formula; system; method; remark; result
a 5-layer stack of BN in Ab Bc Ca Ac Ca stacking; sites lettered from the bottom, anions in capitals; optB86b-vdW; not checked against measurements; "site-averaged electrostatic potential difference φ_2 − φ_1 (layers indexed bottom to top) 163.1 mV; site-averaged electrostatic potential difference φ_3 − φ_2 (layers indexed bottom to top) 145.3 mV; site-averaged electrostatic potential difference φ_4 − φ_3 (layers indexed bottom to top) 3.7 mV; site-averaged electrostatic potential difference φ_5 − φ_4 (layers indexed bottom to top) -23.8 mV"
3L MoS₂ (AbA/BcB/AbA); registry given bottom first, anions in caps; rev-vdW-DF2; not checked against measurements; "site-averaged electrostatic potential difference φ_2 − φ_1 (layers indexed bottom to top) -51.4 mV; site-averaged electrostatic potential difference φ_3 − φ_2 (layers indexed bottom to top) 51.4 mV"
5-layer WS₂ slab with the stacking sequence AbA-BaB-AbA-BaB-AbA; registry given bottom first, anions in caps; r2SCAN+rVV10; not checked against measurements; "site-averaged electrostatic potential difference φ_2 − φ_1 (layers indexed bottom to top) 6.9 mV; number of electrons transferred per unit area from layer 1 to layer 2 above it -0.07 ×10¹² cm⁻²; site-averaged electrostatic potential difference φ_3 − φ_2 (layers indexed bottom to top) 0.3 mV; number of electrons transferred per unit area from layer 2 to layer 3 above it 0.00 ×10¹² cm⁻²; site-averaged electrostatic potential difference φ_4 − φ_3 (layers indexed bottom to top) -0.3 mV; number of electrons transferred per unit area from layer 3 to layer 4 above it 0.00 ×10¹² cm⁻²"
4-layer WSe₂ with AbA CaC BcB CbC stacking; registry given bottom first, anions in caps; optB86b-vdW; not checked against measurements; "site-averaged electrostatic potential difference φ_2 − φ_1 (layers indexed bottom to top) 58.4 mV; site-averaged electrostatic potential difference φ_3 − φ_2 (layers indexed bottom to top) 49.9 mV; site-averaged electrostatic potential difference φ_4 − φ_3 (layers indexed bottom to top) -8.3 mV"